Computed values

## Ga2SSe2 (space group Imm2)
PET-OMat-S (machine-learned potential) results
bulk modulus K: 25 GPa

## MnAgZnIn (space group #99), [110] axis strained uniaxially by -0.75%
HSE06 results
remark: doubtful: it relaxed to a cell whose proportions differ from the given one's by over 8%; without LO-TO splitting
highest optical phonon frequency at Γ: 181 cm^-1

## Y3FeNi2 (space group #123)
r²SCAN results
V/N: 18.8 Å³ per atom

## TiCu (space group #51)
LDA results
net magnetic moment μ: 0.11 μB/atom

## Rb2KPdCl6 (space group #87)
vdW-DF3-opt1 results
V/N: 28.3 Å³ per atom

## Ca2ZnO3 (space group #36)
rigid-ion Morse (force field) results
V/N: 14.8 Å³ per atom

## ordered ScGa0.5Al1.5 (space group #166)
PBEsol results
lowest optical phonon frequency at Γ (imaginary shown as negative): 111.4 cm^-1
basal-plane ρe-ph at 300 K: 20.39 uOhm cm
e-ph resistivity at 300 K (I ∥ c): 19.63 uOhm cm
total EPC strength λ: 0.270
electron mean free path λ (300 K): 7.669 nm

## Al3PAs2 (space group #44)
LDA results
remark: doubtful
me*: 0.31 m₀